Computed values

formula & space group & system & method & remark & RPA energy release (−ΔE) for the O$_{2}$ uptake reaction [eV per molecule] \\
\hline
Au$_{3}$HfTe$_{4}$ & P-43m & - & RPA, on the same equation & - & 10.01 \\
CuInTeS & I2$_{1}$2$_{1}$2$_{1}$ & - & the RPA on a reaction (on r2SCAN's orbitals, with some energies from r2SCAN+rVV10) & with the correction of another form of a product & 5.02 \\
Cd4TeSeS2 & I-42m & - & the RPA on a reaction (on r2SCAN's orbitals) & - & 3.80 \\
Y$_{2}$SiSe & Cmcm & reaction: uptake_O2 & the RPA on a reaction (on r2SCAN's orbitals) & - & 11.94 \\
AgCuGa2Te2Se2 & C2 & - & the RPA on a reaction (on r2SCAN's orbitals) & - & 5.88 \\
wurtzite magnesium selenide & P6$_{3}$mc & reaction: uptake_O2 & the RPA on a reaction (on r2SCAN's orbitals) & - & 6.55 \\
YBiTe3 & R3m & - & the RPA on a reaction (on r2SCAN's orbitals) & - & 8.50 \\